DFT results

[r²SCAN+rVV10] Si(100)-2×1 with both atoms of every dimer capped by a single H, reaction Si-H* + MoCl5 → Si-Cl* + MoHCl4 (ligand's swap with surface hydrogen), A = 1.18 nm² per surface cell: R(Si-Cl) in the transition-state geometry, new bond = 2.42 Å, R(Mo-H) in the transition-state geometry, new bond = 1.82 Å, d(Si–H) at the TS (bond cleaved) = 1.70 Å, d(Mo–Cl) at the TS (bond cleaved) = 2.50 Å, lower bound on the imaginary vibrational wavenumber of the transition state = 57 1/cm
[r²SCAN+rVV10] amorphous SiO2 with a surface OH density of 4.1 nm⁻², etch step (*O)SiF3 + HCl(g) + NH3(g) → *OH + NH3(g) + SiClF3(g) (HCl breaking the last Si-O back bond, with NH3 as the proton's relay; once the site has reacted with 2 HF), Si site with initial Si-F bond lengths of 1.56, 1.57 and 1.57 Å and Si-O of 1.60 Å, cleavage of the 1.60 Å bond, 1.45 nm² surface cell (remark: one patch of a glass that a learned potential made; one site of one small amorphous model; the saddle covers only a later part of the step; the surface is metastable, as it has a lower form): Si-Cl distance at the transition state (a bond that the reaction forms) = 2.02 Å, N-H distance at the transition state (a bond that the reaction forms) = 1.01 Å, O-H distance at the transition state (a bond that the reaction forms) = 1.05 Å, scissile Cl–H bond length in the transition structure = 4.39 Å, scissile N–H bond length in the transition structure = 1.56 Å, scissile Si–O bond length in the transition structure = 2.53 Å